Compound & Space group & Method & Shear elastic modulus [GPa] & Elastic modulus (E) [GPa] \\
\hline
magnesium molybdenum nitride (MgMoN2) & P-6m2 & DFT-r2SCAN & 117 & 305 \\